DFT results

According to PBEsol, CaNaAuGeS4 [C2] (-3% biaxial strain in the (010) plane) has a hole mass (harmonic mean over directions) of 0.804 m_e, an energy relative to the unstrained cell of 11.35 meV/atom and a mean in-plane stress, positive in tension of -2.604 GPa.
At the HSE06+D3 level, VS<sub>2</sub>H [R3m] (ε_[1-100] = +2%, uniaxial) (remark: doubtful) shows a mean electron mass of 0.92 m_e.
According to MACE-MPA-0 (machine-learned potential), Cu<sub>2</sub>TlAlSe<sub>4</sub> [Aem2] has a bulk modulus of 48 GPa.
At the r2SCAN level, NbCu<sub>7</sub> [Fm-3m] shows a net moment of 0.2 μB/atom.